Simulation summary

Formula & Case & Method & Result \\
\hline
interstitial H at the Σ11 (113)[1-10] symmetric tilt grain boundary in L12 Al3Sc & most stable site, one solute atom per 1.11 nm² & r²SCAN & d$_{min}$(H-Al) at the H solute 1.74 angstrom; d$_{min}$(H-Sc) at the H solute 1.85 angstrom; Bader charge of the H solute -0.87 e; site volume of the H solute from Voronoi tessellation 12.2 Å^3 \\
interstitial H at the Σ5 (310)[001] symmetric tilt grain boundary in θ-CuAl2 & solute at its minimum-energy site, area per solute 0.91 nm² & r²SCAN & d$_{min}$(H-Al) at the H solute 1.71 angstrom; Bader charge of the H solute -0.90 e; site volume of the H solute from Voronoi tessellation 12.0 Å^3 \\